First-principles data

With PBEsol, we obtain for a (100)-oriented surface of tetragonal Y₄Ru₃Ni in I4/mmm, No. 139 (9.5 Å film) a surface energy γ of 1.61 J m⁻². Calculations on the (100) surface of tetragonal YOCl in P4/nmm (7.7 Å film) with LDA (remark: doubtful: it includes the strain energy of another functional's geometry) yield a surface energy γ of 0.94 J m⁻². With HSE06, we obtain for a (101̄0)-oriented surface of hexagonal Zr₂NiP₂ in P6₃/mmc, No. 194 (9.7 Å film) (remark: doubtful: it includes the strain energy of another functional's geometry) a surface energy γ of 2.33 J m⁻². With mBEEF, we obtain for a (010)-oriented surface of orthorhombic BaMg₅Ga₂ in Immm, No. 71 (12.2 Å film) (remark: doubtful: it includes the strain energy of another functional's geometry) a surface energy γ of 0.71 J m⁻². With HSE06, we obtain for a (010)-oriented surface of orthorhombic Mg₂GeO₄ (magnesium orthogermanate) in Pbam, No. 55 (18.0 Å film) a surface energy γ of 1.34 J m⁻². With HSE12s, we obtain for a (0001)-oriented surface of rhombohedral Au₂AgZn₄ in R3̄m, No. 166 (6.9 Å film) (remark: doubtful: it includes the strain energy of another functional's geometry) a surface energy γ of 0.93 J m⁻². With HSE06, we obtain for the (100) surface of Au2CuSn3 in C2/m (19.5 Å film) (remark: doubtful: it includes the strain energy of another functional's geometry) a surface energy γ of 0.82 J m⁻². With revTPSS, we obtain for the (001) surface of RuAl2 in I4/mmm (12.6 Å film) a surface energy γ of 1.90 J m⁻².